{"formula": "first intermediate in the aqueous cleavage of the Si-O bond of Si(OH)3-OGe(OH)3 (a cluster model of SiGe's oxide) by acid hydrolysis with H3O⁺", "case": "3 further explicit waters, etchant at 1 mol/L, associative path; at this point: adduct", "xc": "ωB97M-V/SMD//B3LYP-D4", "Si-O Wiberg bond order (bond to the leaving group)": 0.48, "intrinsic atomic orbital charge on the central Si [e]": 1.90, "intrinsic atomic orbital charge on the leaving O [e]": -0.83}
{"formula": "layer of N adatoms on the Al-terminated (110) surface of Al3Ti", "case": "in-plane cell area 1.4 nm²", "xc": "rev-vdW-DF2", "remark": "the surface itself rearranges; lies above a mixture of thinner and denser layers in rev-vdW-DF2", "work function (6.4 per nm²) [eV]": 4.44, "mean Bader charge per adsorbate (6.4 per nm²) [e]": -2.19, "work function (8.6 per nm²) [eV]": 4.41, "mean Bader charge per adsorbate (8.6 per nm²) [e]": -2.19}
{"formula": "Si(nPr)Cl3 adsorbed on bare Cu(111)", "case": "adsorbed as the whole molecule, 1.14 per square nanometre", "xc": "r²SCAN+rVV10 in VASP", "remark": "this method missed its lab check; at best metastable, as a reacted form is lower in r2SCAN+rVV10", "adsorption energy (negative if bound) [eV]": -0.77}
{"formula": "HBr + Ge(OH)3(OGe(OH)3) → GeBr(OH)3 + Ge(OH)4 (in water)", "case": "1 M undissociated species in pure water, implicit solvent only", "xc": "DLPNO-CCSD(T)/CBS//B3LYP-D4 plus ωB97M-V/SMD solvation", "remark": "checked against only a few measurements", "Gibbs energy of reaction at 25 °C [kJ/mol]": -36.2}
{"formula": "H-covered Ge(110) surface, apart from the reacting sites", "case": "reaction SiHCl3(g) → SiHCl2* + Cl* (dissociative adsorption) at two bonded surface atoms (bare Ge and bare Ge), A = 1.36 nm² per surface cell", "xc": "transition-state theory on HSE06-D3(BJ)//r²SCAN+rVV10 with a ωB97M-V cluster correction", "remark": "r2SCAN+rVV10 missed its lab check on barriers", "log10 of the rate of crossing the barrier in s⁻¹ (from the gas at 1 Torr, per free site, 300 °C)": -0.4, "log10 of the rate of crossing the barrier in s⁻¹ (from the gas at 1 Torr, per free site, 400 °C)": -0.2, "log10 of the rate of crossing the barrier in s⁻¹ (from the gas at 1 Torr, per free site, 500 °C)": 0.0, "log10 of the rate constant of crossing the barrier in s⁻¹ (from the adsorbed state, 300 °C)": 6.9, "log10 of the rate constant of crossing the barrier in s⁻¹ (from the adsorbed state, 400 °C)": 7.6, "log10 of the rate constant of crossing the barrier in s⁻¹ (from the adsorbed state, 500 °C)": 8.1}
{"formula": "cyclo[C(CCH)CHCHCHCHCH]_ads → cyclo[C(CCH)CCHCHCHCH]_ads + H_ads at the molybdenum (110) surface", "xc": "r²SCAN+rVV10//rev-vdW-DF2", "remark": "the same calculation in rev-vdW-DF2 missed its lab check", "activation barrier from the adsorbed reactant [eV]": 1.07, "energy of the transition state relative to the gas-phase reactant [eV]": -5.05}
{"formula": "a free-standing (110) film of 8 cation layers cut from polar orthorhombic (Pca21) Hf0.5Zr0.5O2", "case": "polar axis c, Hf and Zr in alternate planes, with 3 HCl taken up on each face per 37 Å² cell", "xc": "r²SCAN+rVV10", "remark": "not checked against measurements", "effective coordination number in cation layer 1 (counted from the surface, mean of both faces)": 6.6, "effective coordination number in cation layer 2 (counted from the surface, mean of both faces)": 6.3, "effective coordination number in cation layer 3 (counted from the surface, mean of both faces)": 6.7, "effective coordination number in cation layer 4 (counted from the surface, mean of both faces)": 6.7}
{"formula": "2×1-reconstructed Si(001), otherwise Cl-terminated", "case": "reaction H2Se(g) → SeH* + H* (dissociative adsorption) at the two atoms of one dimer (bare Si and bare Si), A = 2.36 nm² per surface cell", "xc": "transition-state theory on r²SCAN+rVV10", "remark": "this method missed its lab check on barriers", "log10 of the rate constant of crossing the barrier in s⁻¹ (from the adsorbed state, 400 °C)": 11.8, "log10 of the rate constant of crossing the barrier in s⁻¹ (from the adsorbed state, 600 °C)": 12.0, "log10 of the rate constant of crossing the barrier in s⁻¹ (from the adsorbed state, 800 °C)": 12.1, "log10 of the rate constant of crossing the barrier in s⁻¹ (from the adsorbed state, 1000 °C)": 12.2}